Formula & System & Theory & Remark & Result \\
\hline
gaseous FeI2(CO)2 & name: dicarbonyldiiodoiron & ωB97M-V//ωB97X-D3(BJ) & - & Fe 3d weight in the excess-electron MO of the relaxed anion 64 %; I 5p weight in the excess-electron MO of the relaxed anion 14 %; C 2p weight in the excess-electron MO of the relaxed anion 12 %; O 2p weight in the excess-electron MO of the relaxed anion 7 %; rms radius of the added electron's orbital at the anion equilibrium geometry 1.7 Å \\
gaseous FeF2(CO)2 & name: dicarbonyldifluoroiron & ωB97M-V//ωB97X-D3(BJ) & a ground state's spin is unsure; spin-contaminated & Fe 3d weight in the excess-electron MO of the relaxed anion 39 %; C 2p weight in the excess-electron MO of the relaxed anion 32 %; O 2p weight in the excess-electron MO of the relaxed anion 17 %; F 2p weight in the excess-electron MO of the relaxed anion 7 %; contribution from outside the free atoms' occupied shells to the extra electron's orbital in the optimised anion 4 %; rms radius of the added electron's orbital at the anion equilibrium geometry 1.7 Å \\
gaseous FeBr(CO)3 & name: bromotricarbonyliron & ωB97M-V//ωB97X-D3(BJ) & - & Fe 3d weight in the excess-electron MO of the relaxed anion 67 %; C 2s weight in the excess-electron MO of the relaxed anion 10 %; C 2p weight in the excess-electron MO of the relaxed anion 8 %; Br 4p weight in the excess-electron MO of the relaxed anion 7 %; rms radius of the added electron's orbital at the anion equilibrium geometry 1.4 Å \\
gaseous FeOF & name: fluorooxoiron & ωB97M-V//ωB97X-D3(BJ) & - & Fe 3d weight in the excess-electron MO of the relaxed anion 100 %; rms radius of the added electron's orbital at the anion equilibrium geometry 0.8 Å \\
gaseous FeF(CO)4 & name: tetracarbonylfluoroiron & ωB97M-V//ωB97X-D3(BJ) & - & Fe 3d weight in the excess-electron MO of the relaxed anion 61 %; C 2p weight in the excess-electron MO of the relaxed anion 18 %; O 2p weight in the excess-electron MO of the relaxed anion 12 %; C 2s weight in the excess-electron MO of the relaxed anion 4 %; rms radius of the added electron's orbital at the anion equilibrium geometry 1.5 Å \\
gaseous FeCl2(CO) & name: carbonyldichloroiron & ωB97M-V//ωB97X-D3(BJ) & - & Fe 3d weight in the excess-electron MO of the relaxed anion 56 %; C 2p weight in the excess-electron MO of the relaxed anion 18 %; O 2p weight in the excess-electron MO of the relaxed anion 11 %; Cl 3p weight in the excess-electron MO of the relaxed anion 11 %; rms radius of the added electron's orbital at the anion equilibrium geometry 1.6 Å \\
gaseous FeCp(OH) & name: (cyclopentadienyl)(hydroxo)iron & ωB97M-V//ωB97X-D3(BJ) & - & Fe 3d weight in the excess-electron MO of the relaxed anion 57 %; Fe 4s weight in the excess-electron MO of the relaxed anion 36 %; contribution from outside the free atoms' occupied shells to the extra electron's orbital in the optimised anion 5 %; rms radius of the added electron's orbital at the anion equilibrium geometry 1.6 Å \\
gaseous FeI(CO)4 & name: tetracarbonyliodoiron & ωB97M-V//ωB97X-D3(BJ) & - & Fe 3d weight in the excess-electron MO of the relaxed anion 57 %; C 2p weight in the excess-electron MO of the relaxed anion 17 %; O 2p weight in the excess-electron MO of the relaxed anion 12 %; I 5p weight in the excess-electron MO of the relaxed anion 6 %; C 2s weight in the excess-electron MO of the relaxed anion 4 %; rms radius of the added electron's orbital at the anion equilibrium geometry 1.6 Å \\